DFT results

an O vacancy near the interface of amorphous Al2O3 on monolayer WSe2, 4.9 Å into the amorphous Al2O3 from interface 2, at a site bonded to 3 Al by HSE06+D3(BJ) (remark: one site in one model; this method missed its lab check) → isotropic Al-27 hyperfine coupling of the atom with the most spin (charge state +1) 608.5 MHz
vacant O site near the boundary between Al2SiO5 and GaN(0001), 4.0 Å on the Al2SiO5 side of interface 1 (Ga-face GaN(0001)/a-Al2SiO5), 2 Al + 1 Si coordinated site by HSE (remark: one site in one model; this method missed its lab check) → isotropic Al-27 hyperfine coupling of the atom with the most spin (charge state +1) 1498.3 MHz
Si_Al point defect close to the interface of amorphous Al2O3 on amorphous SiO2, 1.7 Å from interface 2 in a-Al2O3, coordinated by 4 O by HSE (remark: one site in one model; this method missed its lab check) → isotropic Al-27 hyperfine coupling of the atom with the most spin (charge state 0) 492.5 MHz